Calculated properties

compound  space group  case  functional  result
monoclinic aluminum niobate  -  under uniaxial strain of +1% in the [001] direction  HSE06@PBE  theoretical minimum direct band gap 5.792 eV
tetragonal Ca2CdSnCl8  P4mm, tetragonal  -  PBE+D3(BJ)  crystal density 3.023 g/cc; average nearest-neighbour interatomic distance 2.700 angstrom; a-axis lattice constant 4.969 angstrom; c-axis length 13.24 angstrom; average first-shell bond length around the Cl site 3.069 angstrom